Simulation summary

formula & symmetry & functional & result \\
\hline
tetragonal Ag2BS4Sr & I-42m & r²SCAN & electric field gradient Vzz at B 0.21 ×10²¹ V/m²; asymmetry parameter of the electric field gradient at B 0.00; B quadrupolar coupling constant CQ (absolute value) 0.209 MHz; highest NQR transition frequency for B 0.104 MHz; electric field gradient Vzz at S -11.3 ×10²¹ V/m²; asymmetry parameter of the electric field gradient at S 0.18 \\
triclinic C8H17NSSi & P-1 & r²SCAN+rVV10 & enthalpy of formation -0.12 eV per atom \\
monoclinic AgC2N5 & P21/c & r²SCAN & electric field gradient Vzz at Ag 13.8 ×10²¹ V/m²; asymmetry parameter of the electric field gradient at Ag 0.96 \\
Fe2HfGe & Fm-3m & r²SCAN & volume per atom 13.1 Å^3/atom \\
orthorhombic Ba4Cu3In & Pmm2 & r²SCAN & enthalpy of formation -0.09 eV per atom \\
trigonal CrRbTe2 & P-3m1 & r²SCAN+rVV10 & mh* (ab plane) 0.56 m0 \\
rhombohedral Ba2IrNi2 & R-3m & r²SCAN+rVV10 & reflectivity at 450 nm 50 %; reflectivity at 550 nm 46 %; reflectivity at 633 nm 46 %; reflectivity at 650 nm 47 % \\
CoCr2Te4 & C2/m & r²SCAN & ⟨V_Bader⟩(Co) 13.0 Å3; ⟨V_Bader⟩(Cr) 12.2 Å3; ⟨V_Bader⟩(Te) 31.2 Å3 \\
orthorhombic CaO3Pd & Cmcm & r²SCAN & E(VB) − E(VB−1) 0.25 eV \\
CrPdAs & Pnma & r²SCAN & m(Cr) 3.32 Bohr magnetons; m(Pd) -0.13 Bohr magnetons; m(As) -0.20 Bohr magnetons \\
orthorhombic FeGa2Pt5 & Cmmm & r²SCAN & ⟨V_Bader⟩(Fe) 9.8 Å3; ⟨V_Bader⟩(Pt) 17.3 Å3; ⟨V_Bader⟩(Ga) 10.5 Å3 \\
SrPtAu11 & C2/m & r²SCAN & reflectivity at 450 nm 49 %; reflectivity at 550 nm 56 %; reflectivity at 633 nm 62 %; reflectivity at 650 nm 63 % \\
rhombohedral Bi2PtSe & R-3m & r²SCAN+rVV10 & product of resistivity and electron mean free path along the least favourable axis 10.9 ×10⁻¹⁶ Ω m² \\
monoclinic AcCsO4Ti & P21/m & HSE & calculated smallest direct gap 5.71 eV; calculated band gap in the presence of spin-orbit coupling 5.53 eV; calculated direct band gap with SOC 5.71 eV \\
orthorhombic CoGeNa2O4 & Pmn21 & r²SCAN+U & electric field gradient Vzz at Na -1.38 ×10²¹ V/m²; asymmetry parameter of the electric field gradient at Na 0.33; Na quadrupolar coupling constant CQ (absolute value) 3.47 MHz; highest NQR transition frequency for Na 1.77 MHz; electric field gradient Vzz at Co 2.90 ×10²¹ V/m²; asymmetry parameter of the electric field gradient at Co 0.97 \\
monoclinic Br3NbS & C2/c & r²SCAN with spin–orbit coupling & spin splitting ΔEVB 0.00 meV; linear-in-k valence-band spin-splitting parameter 0.00 eV Å; magnitude of the conduction-band spin splitting 0.00 meV; SOC-induced spin-splitting parameter α (conduction band) 0.00 eV Å \\
YGa4Al & Pmma & r²SCAN & enthalpy of formation -0.30 eV per atom \\
tetragonal BiSb3Sc4 & I4/mmm & r²SCAN+rVV10 & shear modulus 40.8 GPa; Young's modulus E 103 GPa; Poisson coefficient 0.26; mass density 6.13 g/cm³; incompressibility K 71.0 GPa; A^U 1.1 \\
orthorhombic MnS3Sr2 & Pnma & r²SCAN & electron m* (∥ b) 0.59 m0; electron effective mass along a 0.88 m0; me* along c 1.1 m0 \\
trigonal F6K2Te & P31c & r²SCAN & calculated direct band gap with SOC 4.97 eV \\
rhombohedral HgP2 & R3m & r²SCAN+rVV10 & enthalpy of formation 0.04 eV per atom \\
monoclinic GeInS4Y & P21 & r²SCAN+rVV10 & density of states effective mass for electrons 1.6 m0; conduction-band effective DOS at room temperature 5.3e+19 cm^-3; energy separation between the two lowest conduction bands 0.42 eV; effective mass of a hole (m*h) 0.72 m0; density-of-states mass md* for holes 1.6 m0; effective density of states for holes at room temperature 4.9e+19 cm^-3 \\
hexagonal AuN2Sc3 & P63/mmc & r²SCAN & Au 5d orbital occupancy per atom 9.6; mean energy of the filled gold 5d states measured from the Fermi level -4.76 eV; Sc 3d orbital occupancy per atom 1.6; mean energy of the filled scandium 3d states measured from the Fermi level -3.17 eV; N 2p orbital occupancy per atom 4.3; mean energy of the filled nitrogen 2p states measured from the Fermi level -3.98 eV \\
monoclinic Ba2InSe4 & P21/m & r²SCAN+rVV10 & shortest In–Se bond length 2.54 Å; shortest Ba–Se bond length 3.28 Å \\
Fe4NiAl5 & Pmmm & r²SCAN & shear modulus 66.1 GPa; Young's modulus E 167 GPa; Poisson coefficient 0.26; mass density 5.57 g/cm³; incompressibility K 111 GPa; A^U 5.6 \\
V14MoAl & Cmmm & r²SCAN & average QTAIM charge of V 0.10 e; average QTAIM charge of Mo -1.09 e; average QTAIM charge of Al -0.29 e \\
hexagonal B2HoRh3 & P6/mmm & r²SCAN & average QTAIM charge of Ho 1.66 e; average QTAIM charge of Rh -0.49 e; average QTAIM charge of B -0.09 e \\
Pa2O2Se2S & R-3m & r²SCAN+rVV10 & volume per atom 19.8 Å^3/atom \\
rhombohedral PdRh2Sn4 & R-3m & r²SCAN & width of the hyperbolic region 0.00 eV; average interband ε₂ between 800 and 2500 nm 29 \\
triclinic LiMoS2 & P-1 & r²SCAN & effective mass mn* for electrons 4° away from [1−1−1] 0.61 m0; effective mass mn* for electrons 16° away from [11−1] 1.6 m0; effective mass mn* for electrons 18° away from [1−11] 4.5 m0 \\
monoclinic Cl4VZn & P2/m & HSE & calculated band-gap energy 3.86 eV \\
hexagonal Bi2La6Mn & P-62m & r²SCAN+rVV10 & enthalpy of formation -0.60 eV per atom \\